1. LiBa2AlO4 in Cmc21, F on O's site: the study of a defect in HSE06 (with r2SCAN's lattice and size correction) dopant donor level below the conduction-band bottom, by HSE06 0.67 eV, defect's acceptor level by HSE06, above the valence-band top 4.73 eV, defect's deepest level by HSE06, from the nearer band edge 0.67 eV
2. orthorhombic DyHoErYO6 in Ibca, No. 73, F-for-O substitution: the study of a defect in HSE06 (on r2SCAN's structures) (remark: 4f levels left out) dopant donor level below the conduction-band bottom, by HSE06 0.43 eV, defect's deepest level by HSE06, from the nearer band edge 0.43 eV
3. natisite-type Li2TiGeO5, F-for-O substitution: the study of a defect in HSE06 (on r2SCAN+rVV10's structures) dopant donor level below the conduction-band bottom, by HSE06 1.56 eV, defect's deepest level by HSE06, from the nearer band edge 1.56 eV
4. NaLi3O2 in P4/nmm, Mg on Li's site: the study of a defect in HSE06 (on r2SCAN's structures) dopant donor level below the conduction-band bottom, by HSE06 0.27 eV, defect's deepest level by HSE06, from the nearer band edge 0.27 eV
5. Li4ZrO4 in Cmcm, F on O's site: the study of a defect in HSE06 (with r2SCAN's lattice and size correction) dopant donor level below the conduction-band bottom, by HSE06 1.32 eV, defect's acceptor level by HSE06, above the valence-band top 5.47 eV, defect's deepest level by HSE06, from the nearer band edge 1.32 eV
6. monoclinic PbHf3O8 in P2, No. 3, Nb-for-Hf substitution: the study of a defect in HSE06 (on r2SCAN's structures) dopant donor level below the conduction-band bottom, by HSE06 1.00 eV, defect's acceptor level by HSE06, above the valence-band top 2.94 eV, defect's deepest level by HSE06, from the nearer band edge 1.00 eV
7. tetragonal LiAlO2 in I-42d, No. 122, Mg-for-Li substitution: the study of a defect in HSE06 (with r2SCAN's lattice and size correction) dopant donor level below the conduction-band bottom, by HSE06 0.13 eV
8. monoclinic LaTaO4 in P21/c, Zr on La's site: the study of a defect in HSE06 (with r2SCAN's lattice and size correction) dopant donor level below the conduction-band bottom, by HSE06 0.07 eV, defect's deepest level by HSE06, from the nearer band edge 0.64 eV
9. rhombohedral LiInO2 in R-3m, No. 166, F-for-O substitution: a hydrogen-like model (on r2SCAN's band mass) (remark: a hydrogen-like estimate) dopant donor level below the conduction-band bottom, by HSE06 0.01 eV, defect's deepest level by HSE06, from the nearer band edge 0.01 eV
10. tetragonal La2Mo3O12 in P-42_1m, No. 113, Tc-for-Mo substitution: the study of a defect in HSE06 (with r2SCAN's lattice and size correction) dopant donor level below the conduction-band bottom, by HSE06 1.76 eV, defect's acceptor level by HSE06, above the valence-band top 4.39 eV, defect's deepest level by HSE06, from the nearer band edge 1.76 eV
11. ZnAl2O4 spinel, F-for-O substitution: a hydrogen-like model (on r2SCAN's band mass) (remark: a hydrogen-like estimate) dopant donor level below the conduction-band bottom, by HSE06 0.07 eV, defect's deepest level by HSE06, from the nearer band edge 0.07 eV
12. phenacite-type Li2WO4, Mg-for-Li substitution: the study of a defect in HSE06 (on r2SCAN's structures) dopant donor level below the conduction-band bottom, by HSE06 1.24 eV, defect's acceptor level by HSE06, above the valence-band top 6.10 eV, defect's deepest level by HSE06, from the nearer band edge 1.24 eV
13. LiZn2BO4 in Pc, F on O's site: a hydrogen-like model (on r2SCAN's band mass) (remark: a hydrogen-like estimate) dopant donor level below the conduction-band bottom, by HSE06 0.09 eV, defect's deepest level by HSE06, from the nearer band edge 0.09 eV
14. SiPN3 in Cc, O on N's site: the study of a defect in HSE06 (with r2SCAN's lattice and size correction) dopant donor level below the conduction-band bottom, by HSE06 3.03 eV, defect's acceptor level by HSE06, above the valence-band top 2.96 eV, defect's deepest level by HSE06, from the nearer band edge 2.77 eV
15. tetragonal Bi2Be2SiO7 in P-42_1m, No. 113, Al-for-Be substitution: a hydrogen-like model (on r2SCAN+rVV10's band mass) (remark: a hydrogen-like estimate) dopant donor level below the conduction-band bottom, by HSE06 0.00 eV, defect's deepest level by HSE06, from the nearer band edge 0.00 eV
16. orthorhombic Li5AlO4 in Pmmn, No. 59, F-for-O substitution: the study of a defect in HSE06 (on r2SCAN's structures) dopant donor level below the conduction-band bottom, by HSE06 1.10 eV, defect's acceptor level by HSE06, above the valence-band top 5.68 eV, defect's deepest level by HSE06, from the nearer band edge 1.10 eV
17. LaHfTaO6 in P212121, F on O's site: the study of a defect in HSE06 (with r2SCAN's lattice and size correction) dopant donor level below the conduction-band bottom, by HSE06 0.49 eV, defect's deepest level by HSE06, from the nearer band edge 0.49 eV
18. orthorhombic ZnBeO2 in Pna2_1, No. 33, F-for-O substitution: a hydrogen-like model (on r2SCAN's band mass) (remark: a hydrogen-like estimate) dopant donor level below the conduction-band bottom, by HSE06 0.08 eV, defect's deepest level by HSE06, from the nearer band edge 0.08 eV
19. Ba3BeO4 in R-3c, F on O's site: the study of a defect in HSE06 (with r2SCAN's lattice and size correction) dopant donor level below the conduction-band bottom, by HSE06 0.14 eV, defect's deepest level by HSE06, from the nearer band edge 0.14 eV
20. monoclinic Mg2Si3O8 in C2/m, No. 12, F-for-O substitution: the study of a defect in HSE06 (on r2SCAN's structures) dopant donor level below the conduction-band bottom, by HSE06 1.59 eV, defect's acceptor level by HSE06, above the valence-band top 5.75 eV, defect's deepest level by HSE06, from the nearer band edge 1.59 eV
21. trigonal LaSbSiO6 in P312, No. 149, F-for-O substitution: the study of a defect in HSE06 (with r2SCAN's lattice and size correction) dopant donor level below the conduction-band bottom, by HSE06 1.63 eV, defect's acceptor level by HSE06, above the valence-band top 4.26 eV, defect's deepest level by HSE06, from the nearer band edge 1.63 eV
22. monoclinic Zn3Be4O7 in P2_1, No. 4, F-for-O substitution: a hydrogen-like model (on r2SCAN's band mass) (remark: a hydrogen-like estimate) dopant donor level below the conduction-band bottom, by HSE06 0.08 eV, defect's deepest level by HSE06, from the nearer band edge 0.08 eV
23. beta-Zn(OH)Cl, F-for-O substitution: the study of a defect in HSE06 (with r2SCAN+rVV10's lattice and size correction) dopant donor level below the conduction-band bottom, by HSE06 1.36 eV, defect's acceptor level by HSE06, above the valence-band top 4.05 eV, defect's deepest level by HSE06, from the nearer band edge 1.36 eV
24. hexagonal KPb4(AsO4)3 in P6_3, No. 173, F-for-O substitution: the study of a defect in HSE06 (on r2SCAN+rVV10's structures) dopant donor level below the conduction-band bottom, by HSE06 2.01 eV, defect's acceptor level by HSE06, above the valence-band top 2.55 eV, defect's deepest level by HSE06, from the nearer band edge 2.01 eV